Computed values

When a Fe atom occupying a B lattice site in hexagonal ZrB2 [#191] (rich limits from the elemental reference phases or the onset of spontaneous vacancy formation, neglecting secondary compound phases) is calculated with r²SCAN (remark: not checked against measurements; may not be converged with the cell's size), the heat of solution of bulk iron at the Zr-rich limit is 2.69 eV and the heat of solution of bulk iron at the B-rich limit is 4.28 eV.

When the N–Li complex (N(O)–Li(i)) in α-quartz SiO2 [#154] (charge -1, spin 1/2, about C1 symmetry, nucleus: O with 2 Si at 1.60 to 1.66 Å, 1.66 Å from the atom with the most spin) is calculated with r2SCAN on HSE06 geometries (remark: this charge is never the stable one; in a test radical the isotropic part was over 25% off the all-electron value), the isotropic hyperfine interaction with the oxygen-17 nucleus is -77.5 MHz and the electron–nuclear dipolar coupling constant T for ¹⁷O (A∥ = A_iso + 2T) is -3.26 MHz.

We ran r2SCAN+rVV10 on the band of the scissor of CH2 bonded to three Mo (one mode per cell) at the reacting site after the step Me* → CH2* + H* (earlier: Me is adsorbed alone) on clean Mo(110) surface (simulation cell of 1.1 nm²) (remark: not checked against measurements; the product may have lower forms) and found that its integrated IR absorption intensity per cell, polarised along the surface normal is 5.9 km/mol.

When the reaction Si-O + CH3OH → Si-OCH3 + H-O of one molecule with one Si-O bond in low-k organosilicate glass (SiCOH) with a 1:1 CH3:Si ratio (Si22C22O33H66 supercell) (one site picked for a low-lying TS, d(Si–O) = 1.63 Å, ∠Si–O–Si = 132°, attacked Si bound to 3 O + 1 C, leaving O to 2 Si) is calculated with PBE0-D3(BJ) on r2SCAN+rVV10 geometries (remark: barely checked against measurements; the glass is a bond-switching model; probably about 0.2 eV too low, to judge by coupled cluster on molecules; the highest of 2 saddles), the ETS (vs. free gas + empty glass) is 1.08 eV and the activation energy relative to the molecule's lowest-energy state next to the bond is 1.58 eV.